Computed values

orthorhombic Li₅PS₄F₂ in #38 by DFT-r2SCAN => b-axis hole mass mh,b 0.70 m₀, hole eff. mass (c direction) 2.6 m₀, mh* (∥ a) 2.6 m₀
triclinic C₁₇H₁₂N₂ in #2 by r2SCAN+rVV10 => mh* (∥ a) 1.2 m₀, effective mass of holes in a direction inclined at 7° to [01−1] 22 m₀